We ran DFT (PBEsol) on CaZrB4 (space group P6/mmm) and found that its softest optical mode frequency at q = 0 (negative if unstable) is 196.7 cm-1, its phonon-limited in-plane resistivity ρab at 300 K is 13.19 uOhm cm, its λ is 0.324 and its electron mean free path at 300 K is 11.33 nm.
When RbLaSnBr6 (space group P312) is calculated with DFT (PBEsol), the average volume per atom is 41 Å^3/atom.
When Y2B (space group R-3m) is calculated with rev-vdW-DF2, the softest optical mode frequency at q = 0 (negative if unstable) is 105.0 cm-1.
We ran vdW-DF2 on La4Se3SF4 (space group Fmm2, No. 42) and found that its electron effective mass m* is 0.52 mₑ.
We ran DFT (r2SCAN) on delta-AuSn (under uniaxial strain of +1% in the [11-20] direction, other dimensions fixed) and found that its intrinsic resistivity at 300 K is 12 uOhm cm. In experiments on unstrained AuSn (nickel arsenide structure, P63/mmc), the resistivity is 10 μΩ cm (298 K, approximate).
When ScGaAl2N4 (space group Pm, No. 6) (-1.5% biaxial strain in (100), no Poisson relaxation) is calculated with hybrid DFT (HSE06), the calculated minimum direct band gap is 4.710 eV.
We ran DFT (r2SCAN) on MgMo2O4 (space group Fd-3m, No. 227) (at 9 GPa) and found that its DOS within ~0.4 eV of EF is 0.439 states/eV per atom.
We ran DFT (r2SCAN) on chalcopyrite CuInSe2 (space group I-42d) and found that its a-axis lattice constant is 5.803 Å, its lattice constant c is 11.67 Å, its ρ_calc is 5.683 g/cc, its nearest-neighbor distance averaged over all atoms is 2.472 Å, its minimum distance from Cu to its nearest neighbors is 2.422 Å and its largest Cu–ligand distance in the first coordination shell is 2.422 Å. In experiments on it, a = 5.785, c = 11.57 Å (chalcopyrite, 298 K) and the density is 5.77 g/cm³ (chalcopyrite).
When Sn3H12GaN (space group R3m, No. 160) is calculated with r2SCAN+D3(BJ) (remark: doubtful: two programs disagree under rVV10), the softest optical mode frequency at q = 0 (negative if unstable) is -73.73 cm-1.
We ran DFT (r2SCAN) on MgMn3Se3Te (space group P3m1, No. 156) (remark: not the ground state) and found that its enthalpy of formation is -0.9 eV/atom.
We ran hybrid DFT (HSE06) on In2Al2N3P (space group Cm, No. 8) and found that its calculated E_gap is 0.6 eV.
We ran hybrid DFT (HSE06) on Rh3Cu2In (space group P4/mmm, No. 123) and found that its calculated E_gap is 0.0 eV.
When brookite TiO2 (shear strain of +6.75% between the [100] and [001] directions) is calculated with DFT (PBEsol), the softest optical mode frequency at q = 0 (negative if unstable) is 102.3 cm-1.
We ran DFT-LDA on NiLi7 (space group Fm-3m, No. 225) (at the lattice parameters of NiAg7) and found that its DOS within ~0.2 eV of EF is 0.433 states/eV per atom and its largest atomic spin magnetic moment is 0.000 Bohr magnetons.
When BaSbO3 (space group R3) is calculated with hybrid DFT (HSE06), the softest optical mode frequency at q = 0 (negative if unstable) is -107.1 cm-1.
When Sn3GeO8 (space group P-4m2, No. 115) (at 5 GPa) is calculated with DFT-LDA, the average high-frequency dielectric constant is 3.892, the static refractive index n(0) averaged over directions is 1.973 and the optical anisotropy Δn (ne − no) is 0.014.